Calculated properties

Task: estimate the PBEsol with its own U and V result for red bronze KMo3O9 [C2/m] (on the r2SCAN+U structure).
Answer: μ_spin(Mo) 0.18 μ_B

Task: estimate the vdW-DF-cx result for Mo2S3 [P2_1/m, monoclinic].
Answer: μ_spin(Mo) 0.00 μ_B

Task: estimate the r2SCAN result for MoF5 [C2/m, monoclinic].
Answer: μ_spin(Mo) 0.49 μ_B

Task: estimate the rev-vdW-DF2 result for MoI2 [Cmce, orthorhombic].
Answer: μ_spin(Mo) 0.00 μ_B

Task: estimate the vdW-DF3-opt2 result for beta-Mo2N.
Answer: μ_spin(Mo) 0.00 μ_B

Q: What does BEEF-vdW give for GaMo4S8 [F-43m]?
A: The μ_spin(Mo) is 0.17 μ_B.

Q: What does PBE0 give for tugarinovite (MoO2)?
A: The μ_spin(Mo) is 0.54 μ_B.

Task: estimate the B3LYP result for delta-MoN [P6_3mc, hexagonal].
Answer: μ_spin(Mo) 0.00 μ_B